Sc3In3AlN7 (Cm), neutral Sc vacancy (site 2 of 3), 28-atom cell
functional: PBE
remark: doubtful: the moment doesn't fit the electron count, so bands are partly filled on this k-mesh
theoretical widest gap near the Fermi level: 1.717 eV
theoretical gap between filled and empty levels: 0.000 eV

orthorhombic TiSiO$_4$ (Cmmm), neutral Si monovacancy, calculated in a cell of 24 atoms
functional: HSE06
theoretical widest gap near the Fermi level: 1.609 eV
theoretical gap between filled and empty levels: 0.779 eV
net spin moment of the cell: 4 μB
largest spin moment on one atom: 0.957 μB